Formula & Case & Theory & Remark & Intrinsic-atomic-orbital (IAO) charge of O (ground state) [e] \\
\hline
orthorhombic Hf0.5Zr0.5O2(100) slab supported on non-crystalline SiO2 & O atom (bonded to 2 Zr at 2.06 to 2.22 Å and 2 Hf at 2.11 to 2.38 Å; 2.7 Å from the defect's centre; 2.9 Å into the orthorhombic Hf0.5Zr0.5O2 from the interface) at an O vacancy (charge +2; 4.5 Å into the orthorhombic Hf0.5Zr0.5O2 from the interface) in a stack & hybrid DFT (HSE06) & one small model of the interface; the alloy is an ordered stand-in & -0.79 \\
HfO2/SiO2 on Si(001) & O atom (bonded to 2 Si at 1.62 to 1.64 Å with an angle of 149°; 2.0 Å from the defect's centre; at the Si/SiO2 interface at the channel's lower face) at a Si dangling bond (backed by two Si and one O) with added F (charge 0; 0.1 Å into the amorphous SiO2 from the Si/SiO2 interface at the channel's lower face) in a stack & hybrid DFT (HSE06) & one small model of the interface & -0.90 \\
Si(111) with an overlayer of SiO2 (model 2) & O atom (bonded to 1 Si at 1.55 Å; 0.0 Å from the defect's centre; 0.8 Å into the amorphous SiO2 from the interface) at an O dangling bond (backed by one Si) (charge -1; 0.8 Å into the amorphous SiO2 from the interface) in a stack & hybrid DFT (HSE06) & one small model of the interface & -0.96 \\